Relaxed structures from a DFT study of In on Al's site near the interface of amorphous Al2O3 on amorphous InGa3Zn2O8

They can include metastable forms and reference structures, such as a clean host or a free molecule. Learned potentials proposed many of the starting structures, and made any amorphous part.

A periodic cell (Al103Ga60In21O316Zn40), relaxed in HSE06:
540
Lattice="11 11 0 -11 11 0 0 0 25.3497" pbc="T T T"
O -3.125 9.361 0.209
O 7.854 9.365 0.213
Ga -2.629 14.948 0.213
Ga -2.656 3.935 0.269
O 0.281 9.895 0.267
O 0.284 20.916 0.277
In 2.537 3.893 0.393
In 2.527 14.899 0.397
O 5.584 7.195 0.62
Zn 7.488 11.298 0.639
O -5.369 7.185 0.713
Zn -3.459 11.305 0.704
Zn -7.391 11.678 0.68
Zn 3.578 11.696 0.681
Ga -1.412 9.084 0.911
Ga -5.455 16.245 0.94
Ga 5.539 16.248 0.947
Ga -1.424 20.098 0.929
Ga 3.461 7.34 0.966
Ga 3.421 18.332 0.991
O -2.04 5.495 1.113
O 3.689 5.466 1.096
O -2.071 16.509 1.133
O 3.682 16.467 1.114
In -0.004 6.202 1.236
O 1.535 7.724 1.155
O -5.196 14.194 1.184
O 5.792 14.196 1.199
In -0.038 17.195 1.246
O 1.5 18.718 1.184
O -2.002 2.861 1.618
O -2.017 13.873 1.588
O 0.349 1.011 1.742
Zn -0.055 2.896 1.663
O -7.726 10.124 1.749
O 3.28 10.125 1.74
O 0.328 11.99 1.73
O -8.012 13.306 1.667
O 2.96 13.317 1.681
Zn -0.066 13.881 1.657
Zn -9.569 9.694 1.897
Zn 1.435 9.697 1.884
O -2.023 10.536 2.137
O 8.974 10.549 2.13
O -4.713 11.36 2.197
O 6.277 11.362 2.175
O 0.763 4.494 2.324
O -1.127 7.794 2.301
O -1.135 18.808 2.33
O 0.71 15.492 2.364
Ga -4.945 13.108 2.607
Ga 6.034 13.099 2.616
O -7.073 7.816 2.745
O 3.933 7.815 2.743
O -5.02 5.513 2.786
Zn -2.697 6.396 2.763
O -5.023 16.546 2.77
Zn -2.714 17.426 2.76
O -3.751 7.995 3.096
O 7.228 8.017 3.071
Ga -0.719 11.384 3.135
Ga 10.274 11.399 3.125
Zn -2.293 3.618 3.331
Ga -5.39 7.292 3.313
Zn -2.302 14.686 3.272
Ga 5.602 7.313 3.357
Ga -8.169 13.028 3.449
Ga -7.157 9.89 3.459
Ga 3.834 9.89 3.458
In -3.714 10.002 3.475
In 7.275 10.022 3.452
Ga 2.813 13.029 3.467
O 0.37 9.842 3.586
O 0.36 20.854 3.591
O -6.343 13.557 3.843
O 0.927 6.74 3.863
Ga -0.312 8.093 3.947
O -3.713 13.468 3.927
O 4.643 13.539 3.862
Zn -6.236 15.594 3.889
Zn 4.759 15.577 3.902
O 0.932 17.742 3.912
O 7.259 13.424 3.955
Ga -0.306 19.095 3.968
Ga 1.259 4.83 4.067
O -8.136 11.37 4.14
O 2.842 11.362 4.133
Ga 1.247 15.828 4.097
O -1.025 1.847 4.28
O -2.32 5.223 4.299
Zn 2.776 7.154 4.284
O -0.995 12.842 4.278
O -2.318 16.256 4.296
Zn 2.794 18.143 4.286
O 5.409 9.749 4.376
O -5.586 9.756 4.383
O 1.762 2.969 4.559
O 3.094 5.232 4.644
O 1.75 13.964 4.588
O 3.091 16.219 4.659
O -2.382 10.686 4.946
O 8.6 10.668 4.948
O -8.058 8.928 5
O 2.946 8.929 5.003
O -5.88 7.225 5.136
Zn -9.413 10.352 5.117
Zn 1.583 10.351 5.141
O 5.138 7.224 5.17
Ga -2.701 12.528 5.196
Ga 8.278 12.499 5.235
O -1.047 8.012 5.589
Ga -5.531 13.47 5.551
Ga 5.469 13.453 5.572
O -5.106 15.274 5.604
O 5.89 15.262 5.614
O -0.996 19.029 5.637
O 0.499 4.699 5.796
O 0.511 15.694 5.84
Zn -0.342 2.926 5.884
Zn -0.293 13.886 5.888
Ga -6.409 8.853 5.958
Ga 4.593 8.854 5.971
O -4.37 12.168 6.095
In -3.218 4.984 6.205
O 6.622 12.157 6.159
In -3.204 15.983 6.192
Zn 4.782 5.852 6.42
Zn 4.784 16.862 6.395
O -2.273 2.849 6.5
In 2.408 3.856 6.507
Zn -0.294 6.353 6.542
O -2.257 13.858 6.492
In 2.418 14.847 6.545
Zn -0.266 17.342 6.586
In -1.876 9.59 6.707
In 9.071 9.567 6.706
O 0.524 10.283 6.695
O -6.965 13.455 6.721
O 0.556 21.306 6.692
O 4.042 13.458 6.752
O 4.509 10.439 6.986
O -6.489 10.454 6.969
O -3.913 9.204 7.222
O 7.055 9.168 7.23
O 0.929 2.477 7.446
O 1.321 7.085 7.354
Ga -4.722 10.83 7.355
Ga 6.27 10.809 7.429
O -1.819 5.699 7.46
O 0.955 13.451 7.473
O -1.843 16.747 7.459
O 1.293 18.087 7.493
O -4.711 6.036 7.637
O 3.581 5.086 7.716
O 3.608 16.109 7.723
O -4.713 16.995 7.662
O 4.18 8.042 7.78
O -6.801 8.067 7.765
Ga 0.839 8.741 7.786
Zn -9.526 11.604 7.774
Ga 0.822 19.776 7.794
Zn 1.408 11.536 7.899
O -2.092 11.263 8.116
O 8.82 11.256 8.087
O -0.908 8.764 8.439
Ga -6.569 12.933 8.43
Ga 4.421 12.939 8.467
In -2.953 13.206 8.474
In 7.998 13.205 8.486
O -0.921 19.881 8.491
Zn 2.809 6.686 8.627
Ga -7.16 9.806 8.652
Ga 3.815 9.793 8.663
O -4.882 12.179 8.676
O 6.091 12.168 8.738
Zn 2.859 17.721 8.69
In 6.136 7.82 8.775
In -4.843 7.851 8.759
O -8.983 9.561 8.9
O 1.99 9.574 8.9
O 3.154 11.741 8.917
O -7.866 11.76 8.881
Ga 5.421 15.861 8.925
O -3.913 3.996 9.027
Ga -5.536 15.823 8.964
O -3.869 14.979 9.087
Ga 0.334 2.732 9.222
Zn -2.253 5.102 9.22
Zn -2.209 16.108 9.218
Ga 0.386 13.766 9.25
O -1.391 3.201 9.52
O -1.353 14.219 9.514
O -5.545 9.728 9.61
O 5.446 9.704 9.597
O -6.527 14.307 9.637
O 0.231 0.872 9.699
O 0.287 11.897 9.74
O 4.469 14.337 9.65
O 1.584 3.941 9.839
Ga 9.567 10.937 9.789
Ga -1.385 10.987 9.836
O 1.594 15.057 9.789
Ga -1.553 7.919 9.916
Ga -1.552 18.947 9.937
O -6.165 6.325 9.952
O 4.885 6.283 9.977
O -3.277 7.365 9.986
O -3.275 18.389 10.015
O -1.064 6.219 10.42
O 1.904 6.938 10.444
Zn -9.084 11.076 10.369
O -1.003 17.262 10.363
Zn 2.068 11.208 10.524
Zn 6.189 11.231 10.617
Zn -4.72 11.258 10.555
O -2.798 12.033 10.572
O 8.176 11.985 10.574
O 2.067 17.985 10.608
Ga 3.069 3.349 10.827
Ga 3.055 14.448 10.812
O -1.215 9.488 10.974
O -1.206 20.493 11.012
In 0.662 5.391 11.128
In 0.709 16.482 11.138
O -8.012 9.836 11.333
O 2.97 9.79 11.375
O -8.574 12.764 11.541
O 2.346 12.919 11.498
In -1.904 2.535 11.686
Zn -3.115 6.291 11.745
Ga 2.127 8.243 11.745
In -1.889 13.631 11.662
Zn -3.146 17.329 11.746
Ga 4.509 6.332 11.77
Ga 4.48 17.382 11.768
Ga 2.221 19.313 11.9
O -0.058 3.482 11.97
O 3.594 4.642 12.034
O -0.067 14.631 11.953
O 3.571 15.72 12.047
O -5.668 12.043 12.071
O -2.813 4.408 12.163
O 5.24 11.86 12.183
O -2.812 15.474 12.179
O -4.887 6.885 12.425
O 6.102 6.902 12.496
Zn -7.313 11.18 12.532
Ga 1.066 1.537 12.838
O 3.402 7.39 12.781
Ga -1.124 9.092 12.828
O -0.722 12.205 12.833
Ga 1.083 12.642 12.837
O -0.713 1.052 12.863
O 0.611 8.27 12.932
Zn 3.775 10.681 12.93
Ga -1.104 20.131 12.87
O -7.47 7.496 12.964
O -2.484 7.843 12.95
O -2.44 18.842 12.984
O 0.672 19.373 13.018
O 0.585 5.598 13.236
O 0.623 16.703 13.257
Ga -4.81 12.875 13.428
Ga -4.231 8.238 13.538
O -9.005 11.08 13.536
O 1.828 11.146 13.521
Ga 6.15 12.777 13.45
Ga 6.837 8.224 13.607
O -2.974 13.143 13.649
O 8.006 13.057 13.639
Al 0.03 4.013 13.676
O 5.978 14.601 13.691
O -5.003 14.678 13.714
Al 0.039 15.12 13.661
Al -3.201 4.038 13.846
Zn 4.13 4.163 13.789
O -4.413 10.031 13.78
Zn 4.123 15.136 13.77
O 6.562 9.992 13.889
Al -3.172 15.085 13.867
O 1.28 2.847 14.08
O 1.288 13.968 14.075
Al 0.69 7.01 14.222
Al 0.753 18.084 14.275
O -1.262 10.043 14.399
O 9.729 10.007 14.483
O -1.463 3.981 14.602
Ga 9.411 11.916 14.625
Ga -1.53 11.972 14.572
O -1.429 15.08 14.623
O 3.545 9.729 14.691
O -3.484 5.576 14.796
Al -7.208 7.504 14.805
In 3.811 7.742 14.876
O -3.457 16.572 14.86
O 4.252 16.716 15.014
O 4.259 5.66 15.097
O -5.187 7.615 15.094
O -7.577 9.3 15.094
O -5.462 12.35 15.127
O 5.977 7.58 15.19
Al -8.943 10.468 15.161
Al 2.068 10.582 15.163
O 5.512 12.341 15.181
O 2.007 6.707 15.294
O -0.673 7.276 15.275
Al -4.481 10.841 15.313
O 2.145 17.798 15.255
O -0.603 18.27 15.34
Al 6.406 10.8 15.425
O 3.316 3.401 15.506
O 3.327 14.461 15.516
Al -5.088 5.789 15.635
Al -2.218 6.487 15.74
Al -5.07 16.762 15.686
Al 1.46 13.584 15.841
Al -2.144 17.46 15.751
O -0.442 1.876 15.904
Al 1.474 2.494 15.85
Al 2.584 5.098 15.885
Al -1.001 8.994 15.88
O -2.891 11.383 15.902
O -0.428 12.939 15.886
Al 2.607 16.152 15.902
O 0.747 9.642 15.998
O 8.037 11.341 15.954
O 2.303 12.062 16.05
Al -0.97 19.975 15.977
O 0.876 4.243 16.146
O -2.686 8.224 16.083
O -8.673 11.951 16.057
O 0.748 20.634 16.054
Al -6.169 13.692 16.177
Al 4.82 13.707 16.182
O 0.903 15.326 16.179
O -2.613 19.177 16.18
Al -1.117 3.544 16.398
Al -1.114 14.584 16.418
O -5.198 9.807 16.52
O -5.122 15.099 16.534
O 5.87 15.127 16.49
O 5.76 9.734 16.65
Al -4.355 8.215 16.739
Al -6.862 9.361 16.732
Al 6.727 8.195 16.792
O -1.941 5.165 16.93
O -2.83 2.848 16.974
O -6.848 7.657 17.029
O -2.82 13.877 16.965
O -1.932 16.186 16.982
O 4.062 7.729 17.15
O -4.221 6.373 17.169
O -4.251 17.35 17.256
Al -3.604 4.397 17.363
Al -3.599 15.413 17.402
O 2.926 10.241 17.499
Al -2.928 12.213 17.473
Al 8.044 12.188 17.513
O 2.71 5.277 17.63
O -8.015 10.198 17.645
O 2.75 16.333 17.642
Al 4.364 9.36 17.651
Al 1.195 9.633 17.733
O -6.595 12.93 17.67
O 4.412 12.961 17.687
O 1.64 2.514 17.819
O 1.632 13.561 17.838
Al 1.242 20.613 17.786
Al -8.216 12.02 17.926
Al 2.758 12.069 17.893
O -0.717 9.119 18.095
O -0.688 20.109 18.125
O -0.591 3.464 18.23
Al 1.234 4.331 18.207
Al 2.875 6.933 18.164
O -0.609 14.469 18.24
Al 1.28 15.369 18.228
Al 2.996 17.996 18.177
O 1.484 7.989 18.273
O -4.352 11.612 18.333
O 1.524 18.957 18.257
O 6.639 11.582 18.404
O 0.217 5.758 18.549
O -4.059 8.525 18.467
O 6.943 8.509 18.546
O -1.534 11.823 18.487
O 9.489 11.82 18.469
Al 0.038 1.801 18.556
O -9.999 11.186 18.61
O 0.981 11.203 18.586
Al 0.028 12.822 18.565
O 0.225 16.749 18.592
Al -1.427 5.066 18.935
Al -3.661 6.82 18.933
Al -0.17 7.449 18.957
Al -1.409 16.06 18.978
Al -3.631 17.796 18.985
Al -0.132 18.441 18.977
O -3.396 4.758 19.085
O -1.917 6.861 19.084
O -3.386 15.775 19.128
O -1.892 17.863 19.137
Al -5.756 12.538 19.211
Al 5.245 12.535 19.226
Al -1.431 10.254 19.332
Al 9.626 10.278 19.347
O 4.715 9.371 19.432
Al -4.51 10.053 19.379
Al 6.53 9.995 19.573
O 3.475 11.918 19.643
O -6.157 9.344 19.664
O -7.489 11.922 19.68
O 3.554 6.798 19.777
O 3.579 17.816 19.81
O 1.94 4.271 20.04
O 1.963 15.274 20.047
O -4.936 6.412 20.097
O 6.064 6.428 20.143
O -4.931 13.892 20.134
O -2.925 10.067 20.219
O 6.089 13.84 20.194
O 0.575 1.88 20.272
O 8.152 10.221 20.261
O 0.564 12.888 20.278
Al -9.878 11.143 20.49
Al 1.087 11.148 20.471
Al -4.756 15.673 20.534
Al 6.246 15.656 20.526
Al 4.975 7.801 20.567
O -8.769 9.737 20.611
O 2.216 9.748 20.586
O -5.171 11.448 20.625
O 5.707 11.389 20.634
O -1.103 4.73 20.665
O 0.279 7.475 20.685
Al -5.98 7.818 20.651
Al -7.097 10.459 20.687
Al 3.884 10.508 20.703
O -1.104 15.7 20.701
O 0.31 18.495 20.692
Al 3.03 5.468 20.798
O -0.452 10.302 20.765
Al 3.038 16.488 20.809
O -0.409 21.303 20.787
Al 1.418 3.042 21.213
O 6.346 8.826 21.241
Al 1.399 14.064 21.216
O 4.456 4.57 21.364
O 4.467 15.579 21.376
Al 0.169 5.809 21.535
Al 1.825 8.158 21.512
Al -4.322 12.801 21.477
Al 0.164 16.829 21.548
Al 1.842 19.149 21.545
O -4.63 8.556 21.619
Al 6.693 12.708 21.563
O 3.739 8.277 21.826
O 1.933 6.271 21.923
O -7.295 8.215 21.902
Al -3.28 9.55 21.88
Al 7.724 9.681 21.897
O 1.923 17.252 21.941
O -3.718 4.89 22.036
O -2.648 13.328 21.977
O 8.366 13.389 21.96
O -3.712 15.855 22.032
Al -2.039 4.242 22.096
Al -2.032 15.186 22.139
O -8.217 13.445 22.238
O 2.763 13.453 22.239
O -9.876 11.4 22.288
O 1.092 11.379 22.275
O 0.539 3.993 22.383
O 0.528 14.996 22.403
O -6.971 10.939 22.489
O 3.971 10.956 22.508
Al -0.276 10.16 22.581
Al -6.767 14.368 22.642
Al 4.222 14.373 22.648
Al -0.265 21.209 22.601
O -1.792 9.022 22.704
O -1.824 20.115 22.742
O -1.112 5.954 22.815
O -3.788 11.078 22.848
O 7.103 11.156 22.769
O -5.276 13.438 22.839
O -1.091 17.068 22.779
O 5.704 13.439 22.864
O 0.922 8.815 23.022
Al -8.406 11.827 23.043
Al 2.539 11.846 23.046
O 0.898 19.833 23.047
O 5.127 6.445 23.28
Al -4.35 5.775 23.437
O -5.922 6.389 23.445
Al 4.296 7.931 23.443
Al -4.328 16.771 23.419
Al -1.657 7.444 23.543
Al -6.703 7.913 23.498
Al -5.516 10.8 23.524
Al 5.451 10.853 23.508
Al -2.473 12.334 23.46
Al -1.647 18.508 23.533
Al 8.775 12.751 23.571
O -1.65 3.608 23.93
O -0.971 11.459 23.869
O 10.082 11.575 23.9
O -1.674 14.796 23.935
O -3.33 7.104 24.027
O 5.517 9.15 24.02
O -3.338 18.144 23.966
Al 0.121 3.993 24.053
O -5.529 9.142 24.149
Al 0.09 14.986 24.066
O -6.876 14.483 24.4
O 4.103 14.473 24.413
O 2.985 8.036 24.607
O 2.962 19.034 24.648
O -8.821 11.572 24.699
O 2.145 11.575 24.702
O -4.29 4.593 24.825
Al 1.143 8.393 24.767
Al -5.224 13.584 24.759
Al 5.764 13.594 24.767
O -4.303 15.615 24.817
Al 1.125 19.405 24.788
O -5.807 11.856 24.906
O 5.193 11.853 24.934
O -3.407 12.906 24.858
O 7.587 12.948 24.879
O 0.98 5.18 24.997
O -0.639 7.701 24.971
Al 6.66 8.204 25.01
O 0.966 16.157 25.03
O -0.668 18.731 24.998
O 0.614 2.632 25.076
Al -4.333 8.187 25.054
O 0.551 13.602 25.063
Al 0.478 0.773 25.234
Al 0.431 11.756 25.218
